Simulation summary

| formula | space group | method | density of states within about 0.4 eV of the Fermi level [states/eV per atom] |
|---|---|---|---|
| Sr2CaCu2 | P4/mbm | r²SCAN | 0.621 |